Computed values

rutile MgF2, Mo_Mg center
functional: r²SCAN with HSE06 band edges
remark: less sure for a partly filled d or f shell; an unsure finite-size correction; the carriers may be the host's own; a charge may not be stable; the host's gap may be too narrow
E(+2/+3) - E_VBM: 0.69 eV
E_CBM - E(+2/+3): 8.78 eV

a-Ta2O5 slab with 4.7 surface OH per nm², reaction [C2H5O]* + Ru(tmm)(CO)3 → [C2H5O]Ru(tmm)(CO)2* + CO (Ru(tmm)(CO)3 = tricarbonyl(trimethylenemethane)ruthenium) at a full inhibitor layer of ethanol (bound by EtOH + OH* → C2H5O* + H2O; 4.7 per nm²), less one molecule per cell,, slab cell with a surface area of 1.27 nm²
functional: rev-vdW-DF2//r²SCAN+rVV10
remark: not checked against measurements; one patch of a glass that a learned potential made; the slab has a lower form
final-state energy with products adsorbed, relative to reactants at infinite separation: 1.02 eV
ΔE_r for non-interacting reactants going to non-interacting products: 1.16 eV

amorphous InGaZnO4 of low density (5.24 g/cm³), O atom (bonded to 2 In and 1 Zn; 3.64 Å from the defect) at an O vacancy (charge 0; the missing O was bonded to 1 In and 2 Zn; nearest metals Zn at 1.6 Å, In at 1.8 Å, Zn at 2.1 Å, Zn at 3.8 Å and In at 4.0 Å)
functional: r²SCAN
remark: not checked against measurements; a learned potential made the glass; with the core hole its sign may differ
O 1s BE shift (initial state only) vs. mean O BE of the defect-free film: -0.88 eV
change in the atom's initial-state O 1s binding energy on introducing the defect: -0.04 eV

gas-phase reaction Hf(SiH3)4 → Hf(SiH3)3 + SiH3
functional: PBE0-D3(BJ)
remark: not checked against measurements
enthalpy of bond dissociation at 298 K: 243.9 kJ/mol
entropy of reaction at 298 K and 1 bar: 151 J/(mol K)